crystal & symmetry & system & functional & remark & shortest Ag–O separation, defect charge -2 [Å] & Ag displacement from the ideal lattice site, charge state -2 [Å] & shortest Ag–O separation, defect charge -3 [Å] & Ag displacement from the ideal lattice site, charge state -3 [Å] \\
\hline
tetragonal BaTiO$_3$ & P4mm & silver dopant on a titanium site (Ag$_{\mathrm{Ti}}$) & DD-RSH-CAM & the perfect host is probably unstable at 0 K; this charge state isn't settled & 2.14 & 0.13 & 2.26 & 0.03 \\